Computed values

Y3Pt2Hg3 [P-62m] / LDA / volume per atom 21.1 A^3/atom
Ti5VC6 [C2/m], on the lattice of Hf5VC6 / r²SCAN / reflectivity at 589 nm 53.35 % / real part of the complex refractive index at 589 nm 4.068 / optical extinction coefficient at a wavelength of 589 nm 3.033 / real part of the complex refractive index at 193 nm 1.365 / optical extinction coefficient at a wavelength of 193 nm 2.432
Ti2Co3Zn [R-3m] / WC / volume per atom 12.4 A^3/atom
Al3P2As [C2/c] / PET-MAD-S 1.6 (machine-learned potential) / VRH shear modulus G 60.47 GPa / E_Hill 150.1 GPa / highest Gamma-point phonon wavenumber of the calculated cell 351.7 cm-1 / energy relative to the Immm ordering -0.135 meV per atom / ν (Hill average) 0.241 / polycrystalline longitudinal sound velocity 7.043 km s⁻¹